## NiInCu2 (I-4m2)
DFT (PBEsol) results
K_0: 149 GPa

## ZnCd2O3 (Cc)
MACE-MPA-0 (machine-learned potential) results
K_0: 103 GPa

## ordered TiAuIn1.5Ga0.5 (Fmmm)
PET-MAD-S 1.6 (machine-learned potential) results
K_0: 94 GPa

## ordered Mg1.5Zn0.5Ag (P4/mmm)
PET-MAD-S 1.6 (machine-learned potential) results
K_0: 62 GPa

## CdNi2Ga (P4/mmm)
DFT (PBEsol) results
K_0: 149 GPa

## ZrNbZn (I4mm)
DFT (PBEsol) results
K_0: 130 GPa

## Fe2Zn2OTe3 (C222)
DFT (PBEsol) results
K_0: 57 GPa

## V2IrC (R-3m)
PET-OMat-S (machine-learned potential) results
K_0: 261 GPa

## YGaTe2 (Amm2)
PET-MAD-S 1.6 (machine-learned potential) results
K_0: 49 GPa

## ordered AgIn0.5Ga0.5Te2 (I-42m)
DFT (PBEsol) results
K_0: 47 GPa

## Na2MgSiSe4 (I-42m)
N12 results
K_0: 29 GPa

## TiNb2Co (Imm2)
MACE-MPA-0 (machine-learned potential) results
K_0: 181 GPa